DFT results

Within ωB97X-D3(BJ), gaseous ZnH(vinyl)⁺ (doublet, cation of: hydrido(vinyl)zinc) is found to have a Hirshfeld charge on the Zn atom of 0.62 e, a Hirshfeld charge on the lone H on the central Zn of -0.07 e, a Hirshfeld charge on the vinyl ligand of 0.45 e, a Hirshfeld spin population on the Zn atom of 0.08, a Hirshfeld spin population on the lone H on the central Zn of 0.03 and a Hirshfeld spin population on the vinyl ligand of 0.89.
Within ωB97X-D3(BJ), gaseous ZnMe(NHtBu)⁺ (doublet, cation of: (tert-butylamido)(methyl)zinc) is found to have a Hirshfeld charge on the Zn atom of 0.62 e, a Hirshfeld charge on the methyl ligand of -0.09 e, a Hirshfeld charge on the tert-butylamido ligand of 0.47 e, a Hirshfeld spin population on the Zn atom of 0.05, a Hirshfeld spin population on the methyl ligand of -0.01 and a Hirshfeld spin population on the tert-butylamido ligand of 0.96.
Within ωB97X-D3(BJ), gaseous Zn(SMe)2⁺ (doublet, cation of: bis(methanethiolato)zinc) is found to have a Hirshfeld charge on the Zn atom of 0.56 e, a least positive Hirshfeld charge on one methanethiolato ligand of -0.03 e, a most positive Hirshfeld charge on one methanethiolato ligand of 0.47 e, a Hirshfeld spin population on the Zn atom of 0.02, a lowest Hirshfeld spin population on one methanethiolato ligand of 0.05 and a highest Hirshfeld spin population on one methanethiolato ligand of 0.93.
Within ωB97X-D3(BJ), gaseous ZnCl2(NHMe2)⁻ (doublet, anion of: dichloro(dimethylamine)zinc) is found to have a Hirshfeld charge on the Zn atom of 0.04 e, a Hirshfeld charge on each Cl atom of -0.51 e, a Hirshfeld charge on the dimethylamine ligand of -0.02 e, a Hirshfeld spin population on the Zn atom of 0.76, a Hirshfeld spin population on each Cl atom of 0.07 and a Hirshfeld spin population on the dimethylamine ligand of 0.1.